Simulation summary

HSE06 hybrid DFT gives Ta2FeRuAs2 (Pm, no. 6) a calculated Eg of 1.3 eV. r2SCAN+U+rVV10 gives Rb2CaMnBr6 (R-3, no. 148) a calculated Eg of 4.5 eV.